Calculated properties

Compound; Space group; Case; Theory; Bulk modulus [GPa]; experiment
rhombohedral NaLiTa2O6; R32; -; SevenNet-l3i5 (machine-learned potential); 134; -
Co3Cu; P-6m2; -; PET-OMat-S (machine-learned potential); 172; -
tetragonal Sc2InN3; I4/mmm; -; DFT (PBEsol); 199; -
orthorhombic TiPtSi; Pnma; -; PET-MAD-S 1.6 (machine-learned potential); 182; -
rhombohedral MgSnSSe; R3m; -; DFT (PBEsol); 63; -
cubic perovskite PbHfO3; -; -; DFT (PBE); 165; PbHfO3 (orthorhombic perovskite, Pbam): bulk modulus = 142 GPa
cubic Sr3AsBi; Pm-3m; -; CHGNet 0.3.0 (machine-learned potential); 27; -
Hg4TeSe3; P-43m; -; r2SCAN meta-GGA; 47; -
trigonal NbS2; P-3m1; -; GFN1-xTB (tight binding); 79; NbS2 (phase not stated): bulk modulus = 57 GPa
monoclinic Ga2Sb2S3Te3; Cm; -; PET-OMat-S+D3(BJ) (machine-learned potential); 25; -
cubic RuTe2; -; -; DFT (PBE); 113; -
CsCl-type NiMn; -; -; DFT (PBEsol); 175; -
Ga4Se3S; P3m1; -; MACE-MPA-0+D3(BJ) (machine-learned potential); 37; -
N-melilite (Y2Si3N4O3); -; -; MACE-MPA-0 (machine-learned potential); 167; -
TiCrSe2; P-3m1; -; PET-OMat-S (machine-learned potential); 72; -
CuRhAs; P-62m; -; PET-OMat-S (machine-learned potential); 145; -
tetragonal HfZrGe2O8; I-4m2; -; SevenNet-0 (machine-learned potential); 193; -
tetragonal InSr2VO6; P4/mmm; -; PET-MAD-S 1.6 (machine-learned potential); 151; -
monoclinic In2GaTlSb4; Pm; -; PET-OMat-S (machine-learned potential); 37; -
tetragonal LaNiCoGe2; I-4m2; -; PET-OMat-S (machine-learned potential); 103; -
Au3Ni; Pm-3m; on the lattice of Pt3Ni; DFT (PBEsol); 305; -
tetragonal Ni2TlAl; P4/mmm; -; MACE-MPA-0 (machine-learned potential); 127; -
monoclinic ScVAlAs; Pm; -; PET-OMat-S (machine-learned potential); 97; -
rhombohedral In3Ga3AlAs7; R3m; -; PET-MAD-S 1.6+D3(BJ) (machine-learned potential); 62; -